optB86b-vdW gives Cr2O3 in R-3c (remark: in its own antiferromagnetic order) a total magnetic moment per atom of 0.00 μ_B/atom.